crystal	space group	system	functional	remark	result
Ba2LaTaO6 (barium lanthanum tantalum oxide)	C2/m	H interstitial	HSE06	-	trap level E_t − E_v (+1/-1) 3.87 eV; trap depth E_c − E_t (+1/-1) 1.22 eV
monoclinic HfO2	P21/c	Mg on Hf's site next to Ti on Hf's site	PBE0	Mg_Hf–Ti_Hf(-4) may not be converged	trap level E_t − E_v (-3/-4) 6.04 eV